crystal & space group & case & functional & remark & energy of formation [eV] \\
\hline
VCrPd₆ & P4/mmm & neutral chromium antisite on the palladium site (next to 4 Cr and 8 Pd), 32-atom cell, from the pure elements & SevenNet-0 (machine-learned potential) & - & 0.8 \\
In5Al2PAs6 & Imm2 & neutral As vacancy (site 1 of 6), 28-atom cell, from the pure elements & r2SCAN & - & 4.1 \\
ZrPd₄Zn₅ & P4/mmm & neutral zirconium vacancy, 40-atom cell, from the pure elements & r²SCAN+SOC & doubtful & 2.2 \\
Ir3Pt & I4/mmm & neutral C interstitial, 32-atom cell, Pt-rich & r2SCAN & - & 2.2 \\
Cu₁₄ZnGe & Amm2 & neutral copper vacancy (site 1 of 7), 48-atom cell, from the pure elements & PBEsol & - & 1.3 \\
Sc2GaAl5N8 & Cm & neutral Al vacancy (site 4 of 4), 64-atom cell, from the pure elements & HSE06 & - & 9.3 \\
Hf₃AlC₂ MAX phase & - & neutral hafnium vacancy (6-fold site), 36-atom cell, from the pure elements & LDA & doubtful: it includes the strain energy of another functional's geometry & 8.3 \\
ordered CaSn₀.₅Ge₀.₅Se₂ & P2/m & neutral selenium vacancy (next to 3 Ca, 2 Ge and 1 Sn), 32-atom cell, from the pure elements & optB88-vdW & - & 3.2 \\